Computed values

wurtzite AlN (P63mc), Mg on Al's site next to O on N's site, charge +1, spin 1/2, about Cs symmetry, nucleus: Al with 4 N at 1.87 to 1.91 Å, 1.91 Å from the atom with the most spin, mean of 2 alike / r²SCAN on HSE06 geometries (remark: the isotropic part lacks core polarization) / isotropic ²⁷Al HFCC: -21.0 MHz / axial part b of the aluminum-27 hyperfine interaction (A∥ = A_iso + 2b): 0.57 MHz